DFT results

With ωB97M(2)//PBE0-D3(BJ), we obtain for the gas-phase reaction VI → V + I (remark: a ground state's spin is unsure) a bond-breaking enthalpy at 298 K of 286.2 kJ mol⁻¹.

With CCSD(T)//PBE0-D3(BJ), we obtain for the gas-phase reaction In(CH2Ph)Cl2 → InCl2 + CH2Ph (remark: not checked against measurements) a bond-breaking enthalpy at 298 K of 212.5 kJ mol⁻¹.